Computed values

According to r²SCAN ΔSCF on r²SCAN+rVV10 geometries, a C atom (in C6H19N2Si, which has no bond to the surface; bonded to 3 H and N; C-N 1.46 Å) of reacted SiMe2(NMe2)2 (turned into C6H19N2Si (with H from the slab, with no bond to the surface)) on Ru(0001), with a full layer of H in fcc hollows (coverage 0.99 per nm²) (remark: not checked against measurements; other products may be lower) has an initial-state part of the C 1s shift (relative to C bonded to 3 H and N in gaseous SiMe2(NMe2)2, after adding the adsorbate-free surface's work function) of 2.06 eV. According to r²SCAN ΔSCF on r²SCAN+rVV10 geometries, a C atom (bonded to 2 H, C and Al, and to Ti of the surface) of intact adsorbed AlEt3 on bare TiN(100) (coverage 0.86 per nm²) (remark: not checked against measurements) has an initial-state part of the C 1s shift (relative to C bonded to 2 H, C and Al in gaseous AlEt3, after adding the adsorbate-free surface's work function) of 0.14 eV. At the r²SCAN ΔSCF on r²SCAN+rVV10 geometries level, a C atom (bonded to 3 H and N; one of 8 alike) of intact adsorbed Sn(NMe2)4 on half-monolayer (2×1) phase of O in triply coordinated sites on Mo(110) (coverage 0.89 per nm²) (remark: not checked against measurements) shows an initial-state part of the C 1s shift (relative to C bonded to 3 H and N in gaseous Sn(NMe2)4, after adding the adsorbate-free surface's work function) of 1.13 eV.